Computed values

We ran r²SCAN on Ba2SiS4 (barium thiosilicate) [Pnma] and found that its formation energy per atom is -1.89 eV atom⁻¹.
When MgAs2O6 [P-31m] is calculated with QSGW, the calculated band gap Eg is 7.60 eV.
When interstitial F in Ca4Bi2O [I4/mmm] is calculated with the study of a defect (r2SCAN+rVV10, against HSE06's band edges), the ΔHf of the defect at EF = E_VBM + Eg/2 in its most favorable growth limit is 1.19 eV and the energy to form the interstitial from its elemental reservoir at a mid-gap Fermi level is -4.34 eV.
When BaLa2MgO5 [I4/mcm] is calculated with HSE06, the calculated Eg^dir is 4.98 eV.
We ran r2SCAN+rVV10 on Ba2SiTe4 [P21/m] and found that its G is 12 GPa and its modulus of elasticity is 31 GPa.
We ran r²SCAN on Ti53GaC27N27 [P1] and found that its D_calc is 5.19 g cm⁻³, its E_compound − E_competing phases is 31 meV per atom, its atomization energy per atom is 6.88 eV atom⁻¹ and its DOS(EF) is 0.31 per eV per atom.
When Au2TlBi2 [I4/mmm] is calculated with r²SCAN, the volume is 27.1 Å³/atom.
When RbInTe [P63mc] is calculated with r2SCAN+rVV10, the formation energy per atom is -0.70 eV atom⁻¹.